Compound	Space group	Case	Functional	Mean atomic volume [A^3/atom]
SrBiBS4	C2/m, no. 12	(100) plane strained biaxially by -2.4%	MACE-MPA-0 (machine-learned potential)	23.3